hexagonal YTlSeTe (P6̄m2, #187), (112̄0) surface plane, thickness t = 6.3 Å | r²SCAN | electron affinity: 3.03 eV